DFT results

Formula & Space group & System & Theory & Remark & Work function [eV] \\
\hline
Ta2Pd & Fmmm & (001) surface, 12.8 Å film & optB88-vdW & - & 5.24 \\
UAsTe(1 0 0) surface & P4/nmm & 8.1 Å film & PBEsol & - & 4.27 \\
Al$_{2}$Fe$_{3}$B$_{2}$(1 0 0) surface & Cmmm & 4.3 Å film & HSE12 & doubtful & 4.20 \\
V$_{3}$C(0 1 0) surface & Pnma & 9.8 Å film & r2SCAN+rVV10 & - & 4.13 \\
Nb2Co3Cu & Ama2 & (010) surface, 12.3 Å film & HSE06 & - & 4.21 \\
CuPt$_{2}$(0 0 1) surface & Pnma & 8.1 Å film & PBEsol & - & 5.20 \\
Al$_{3}$Pd$_{2}$RhHf$_{3}$(10$\bar{1}$0) surface & P$\bar{6}$2m & 6.2 Å film & mBEEF & - & 3.77 \\
VMoTiO$_{6}$(1 0 0) surface & P4$_{2}$nm & 4.7 Å film & HISS & doubtful: this k-mesh is coarse for a metal & 5.39 \\